1. ClH2Si–Cl bond activation via AlCl insertion: CCSD(T) (Psi4, jul-cc-pV(D+d)Z) insertion barrier ΔE‡ 89.58 kJ mol⁻¹, reaction energy E_rxn -107.32 kJ mol⁻¹